Calculated properties

adsorbate-free Cu (111) facet, surface Cu atom (bonded to 9 Cu, and to 2 C of the adsorbate; 0.2 Å above the adsorbate-free surface's top heavy atom) beside intact adsorbed tricarbonyl(1,3-cyclohexadiene)ruthenium, coverage 1.14 per nm² by r2SCAN+rVV10 (remark: partly dissociated, with a bond stretched by over 18%; at best metastable, as a reacted form is lower) → min. Cu-Cu bond distance 2.48 angstrom, maximum Cu–Cu bond length 2.65 angstrom, shortest Cu(surface)–C(adsorbate) bond length 2.40 angstrom, largest Cu(surface)–C(adsorbate) bond distance 2.48 angstrom